DFT results

Task: estimate the MACE-MPA-0 (machine-learned potential) result for Ca2Pd4AgSb3 [P-4m2].
Answer: E_f -0.67 eV per atom

Q: What does r²SCAN give for Li on the Zn site (LiZn) in B2 YbZn [Pm-3m] (site fraction 1/16) (remark: doubtful)?
A: The N(E) within ~0.4 eV of EF is 4.335 states/eV per atom.

Q: What does optB88-vdW give for neutral H at an interstitial site (H_i) in La6As2P3Se [P-1] (36 atoms per supercell)?
A: The N(E) within ~0.4 eV of EF is 0.182 states/eV per atom.

Task: estimate the SG4 result for Ga4Ta3NbO16 [C2] (remark: doubtful).
Answer: hole effective mass (harmonic mean over directions) 2.133 mₑ

Task: estimate the r2SCAN+D3(BJ) result for Na substituting for Si in YSi2 [P6/mmm] (4.17% Na).
Answer: N(E) within ~0.4 eV of EF 0.442 states/eV per atom

Q: What does r2SCAN+rVV10 give for Sb on the Sn site (SbSn) in SnGeSe3 [P-31m] (site fraction 1/6)?
A: The unit cell dimension a is 6.680 Å, the unit-cell edge length c is 6.799 Å, the ⟨d⟩ from the doped site to its 6 NNs is 2.909 Å and the relative change in volume per atom is 0.911 %.

Q: What does HSE06 give for La2IrRhB2N2 (001) [P-4m2] (15.0 Å thick film)?
A: The calculated Eg is 0.00 eV.

Q: What does PBEsol give for Zr5NbC6 [C2/m]?
A: The min. optical phonon freq. at Γ (imag. as negative) is 179.8 cm⁻¹.

Task: estimate the r²SCAN result for Fe2Pd8Al [C2/m].
Answer: unit cell dimension a 13.70 Å, b-axis length 3.977 Å, unit-cell edge length c 6.049 Å, calculated density 10.36 g cm⁻³, mean nearest-neighbour distance 2.614 Å and cell angle beta (conventional cell) 105.6 deg

Q: What does r²SCAN give for Ti6C3N2 [C2/m]?
A: The N(E) within ~0.4 eV of EF is 0.346 states/eV per atom.

Q: What does PBEsol give for the (110) surface of VCrFe2 [F-43m] (6.0 Å film) (remark: doubtful)?
A: The WF is 4.93 eV.

Q: What does WC give for Ge on the Si site (GeSi) (next to 2 Pd, 2 Si and 4 Ti) in ZrTi2PdSi4 [Pm] (25% Ge doping)?
A: The N(E) within ~0.4 eV of EF is 0.488 states/eV per atom.

Q: What does SCAN+rVV10 give for Sc8GeAs5 [I-4]?
A: The N(E) within ~0.4 eV of EF is 0.848 states/eV per atom.

Task: estimate the r2SCAN-L result for neutral O at an interstitial site (O_i) in HfTa3C4 [Cmmm] (32 atoms per supercell).
Answer: N(E) within ~0.4 eV of EF 0.273 states/eV per atom

Q: What does r²SCAN give for Ti2Co3Al2 (11-20) [R3m] (6.9 Å thick film) (remark: doubtful: the cells may differ in a second way, such as a distortion that only some of them made, so their differences needn't come from the stated change)?
A: The surface energy σ is 1.53 J m-2.

Task: estimate the PET-OMAD-S (machine-learned potential) result for Sr8Cd2In2Sn3Si [Fmm2].
Answer: bulk modulus K 31 GPa

Q: What does rSCAN give for a neutral Ta antisite on the Hf site (TaHf) in HfTaC2 [R-3m] (vs. pure elements, 28 atoms/cell) (remark: doubtful: it includes the strain energy of another functional's geometry)?
A: The formation energy E_f is 1.06 eV.

Task: estimate the HSE06 result for a neutral Ga antisite on the P site (GaP) (site 7 of 7) in In3Ga4P7 [R3m] (42 atoms per supercell) (remark: doubtful).
Answer: calculated widest DOS gap near the Fermi level EF 0.869 eV

Task: estimate the BLYP+D3 result for CdZn2S3 (10-10) [P31m] (5.8 Å thick film).
Answer: ionization energy 5.56 eV

Task: estimate the r²SCAN result for V4Mo5 (110) [C2/m] (14.9 Å thick film).
Answer: surface energy σ 3.24 J m-2

Q: What does LDA give for P substituting for Se in Ag3NO3Se [R3c] (1 in 4) (remark: doubtful: it includes the strain energy of another functional's geometry)?
A: The substitution energy E_sub is -5.76 eV.

Task: estimate the PBEsol result for CsHSe [P2_1/m].
Answer: min. optical phonon freq. at Γ (imag. as negative) 16.05 cm⁻¹

Q: What does BEEF-vdW give for neutral H at an interstitial site (H_i) in Mn2NiGe [P4/mmm] (32 atoms per supercell)?
A: The N(E) within ~0.4 eV of EF is 0.869 states/eV per atom, the spin polarization near the Fermi level is -32.20 %, the total magnetic moment per cell is 47.01 μ_B and the largest atomic spin magnetic moment is 2.907 μ_B.

Task: estimate the r²SCAN result for gamma-MoC [P-6m2].
Answer: unit cell dimension a 2.915 Å and unit-cell edge length c 2.821 Å
In experiments on it, a = 2.901 Å (γ, hexagonal).

Task: estimate the HSE06 result for Cd on the Ni site (CdNi) in Ni2B [I4/mcm] (site fraction 1/16).
Answer: N(E) within ~0.4 eV of EF 0.349 states/eV per atom

Task: estimate the PBEsol result for a neutral vacancy on the Pd sublattice (VPd) in MnFePdNi [Cm] (32 atoms per supercell).
Answer: mean outward relaxation of the nearest neighbours around the defect -0.043 Å and max. displacement of host atoms 0.069 Å

Q: What does PBEsol give for Bi6TeO12 [R-3]?
A: The bulk modulus K is 98 GPa.

Q: What does LDA give for Pt6Al5In3Si [R3] (remark: doubtful: it includes the strain energy of another functional's geometry)?
A: The E_f is -0.74 eV per atom.

Task: estimate the v2-sregTM result for a (101) film of CuInSn (about 11 Å thick ({111} on the underlying cubic axes), with Bi for the outermost In) (remark: doubtful).
Answer: N(E) within ~0.2 eV of EF 0.435 states/eV per atom

Task: estimate the AM05 result for In on the Nb site (InNb) in rhombohedral LiNbO3 [R3c] (site fraction 1/8).
Answer: total magnetic moment per cell 1.999 μ_B and largest atomic spin magnetic moment 0.419 μ_B

Q: What does BEEF-vdW give for a neutral N interstitial in PtPd5 [C2/m] (36-atom cell)?
A: The N(E) within ~0.4 eV of EF is 1.511 states/eV per atom.

Q: What does r2SCAN+D3(BJ) give for WSeS [C2/m]?
A: The average bond length from Se to its 3 closest atoms is 2.532 Å and the average bond length from S to its 3 closest atoms is 2.404 Å.